DD-r²SCAN gives Lu on Hf's site in HfO2 [Pca21] (net spin 2 μB at charge +1 and 1 μB at charge 0) (remark: the same atoms are lower as another defect; such values missed their lab check) a vertical transition energy for radiative electron capture, initial charge state +1 of 4.71 eV and a vertical photoionization energy for hole emission from charge state +1 of 2.17 eV. HSE06 predicts that the v$_\text{Si}$–v$_\text{O}$ complex in α-quartz silica [P3$_{2}$21] (net spin 1 μB at charge -1 and 0 μB at charge -2) (remark: it has rearranged away from the named sites; such energies were too low in their lab check) has a vertical transition energy for radiative electron capture, initial charge state -1 of 2.40 eV, an E$_{abs}$ for electron photoemission to the conduction band from q = -2 (vertical) of 5.16 eV, a vertical optical emission energy, defect to valence band, charge -2 before capture of 2.66 eV and a vertical photoionization energy for hole emission from charge state -1 of 5.42 eV. HISS gives Cr on Zr's site in monoclinic ZrO2 [P21/c] (net spin 2 μB at charge 0 and 3 μB at charge -1) (remark: the host also self-traps holes; such values missed their lab check) a vertical optical emission energy, defect to valence band, charge -1 before capture of 0.47 eV and a vertical photoionization energy for hole emission from charge state 0 of 3.11 eV. DD-r²SCAN gives the point defect W$_\text{Hf}$ in HZO (HfZrO$_{4}$) [Pc] (net spin 1 μB at charge +1 and 2 μB at charge 0) (remark: such values missed their lab check) a vertical transition energy for radiative electron capture, initial charge state +1 of 1.66 eV and an E$_{abs}$ for electron photoemission to the conduction band from q = 0 (vertical) of 3.61 eV. HISS gives the point defect C$_\text{i}$ in alpha-alumina [R$\bar{3}$c] (net spin 0 μB at charge 0 and 1 μB at charge -1) (remark: a lower electronic state was found; such values missed their lab check) a vertical transition energy for radiative electron capture, initial charge state 0 of 2.08 eV, an E$_{abs}$ for electron photoemission to the conduction band from q = -1 (vertical) of 5.76 eV, a vertical optical emission energy, defect to valence band, charge -1 before capture of 3.68 eV and a vertical photoionization energy for hole emission from charge state 0 of 7.36 eV. HISS gives the Cl$_\text{i}$–Sb$_\text{Si}$ complex in c-silicon (net spin 1 μB at charge +1 and 0 μB at charge 0, in a metastable form at charge +1) (remark: it has rearranged away from the named sites; one charge is never the lowest (negative U); the pair isn't bound at some charges; such values missed their lab check) a vertical transition energy for radiative electron capture, initial charge state +1 of 0.57 eV, an E$_{abs}$ for electron photoemission to the conduction band from q = 0 (vertical) of 0.94 eV, a vertical optical emission energy, defect to valence band, charge 0 before capture of 0.48 eV and a vertical photoionization energy for hole emission from charge state +1 of 0.85 eV. HISS gives the point defect v$_\text{Si}$ in sinoite (disilicon dinitride oxide) (net spin 1 μB at charge +1 and 0 μB at charge 0) (remark: such values missed their lab check) a vertical transition energy for radiative electron capture, initial charge state +1 of 4.50 eV, an E$_{abs}$ for electron photoemission to the conduction band from q = 0 (vertical) of 6.84 eV, a vertical optical emission energy, defect to valence band, charge 0 before capture of 0.59 eV and a vertical photoionization energy for hole emission from charge state +1 of 2.93 eV. HISS predicts that Ag on Ge's site in diamond-cubic Ge [Fd-3m] (net spin 1 μB at charge 0 and 2 μB at charge -1) (remark: the spin is unsure; such values missed their lab check) has a vertical transition energy for radiative electron capture, initial charge state 0 of 0.65 eV, an E$_{abs}$ for electron photoemission to the conduction band from q = -1 (vertical) of 0.80 eV, a vertical optical emission energy, defect to valence band, charge -1 before capture of 0.26 eV and a vertical photoionization energy for hole emission from charge state 0 of 0.42 eV. HISS gives the point defect N$_\text{i}$ in 4H-silicon carbide [P6$_{3}$mc] (net spin 1 μB at charge +2 and 0 μB at charge +1) (remark: such values missed their lab check) a vertical transition energy for radiative electron capture, initial charge state +2 of 2.79 eV and a vertical photoionization energy for hole emission from charge state +2 of 0.89 eV. DD-r²SCAN gives the point defect N$_\text{Si}$ in beta-silicon nitride [P6$_{3}$/m] (net spin 1 μB at charge +2 and 0 μB at charge +1) (remark: a lower electronic state was found; such values missed their lab check) a vertical transition energy for radiative electron capture, initial charge state +2 of 4.51 eV and a vertical photoionization energy for hole emission from charge state +2 of 2.44 eV. HSE06 predicts that Mn on Ga's site in beta-Ga2O3 [C2/m] (on the Ga site with 6 O neighbours at a mean 2.00 Å, net spin 3 μB at charge +1 and 4 μB at charge 0) (remark: such energies were too low in their lab check) has a vertical transition energy for radiative electron capture, initial charge state +1 of 0.74 eV and an E$_{abs}$ for electron photoemission to the conduction band from q = 0 (vertical) of 3.34 eV. HSE06 predicts that the point defect W$_\text{i}$ in alpha-gallium nitride (net spin 1 μB at charge +3 and 2 μB at charge +2, in a metastable form at charge +3) (remark: such energies were too low in their lab check) has a vertical transition energy for radiative electron capture, initial charge state +3 of 1.20 eV, an E$_{abs}$ for electron photoemission to the conduction band from q = +2 (vertical) of 2.50 eV, a vertical optical emission energy, defect to valence band, charge +2 before capture of 0.72 eV and a vertical photoionization energy for hole emission from charge state +3 of 2.01 eV.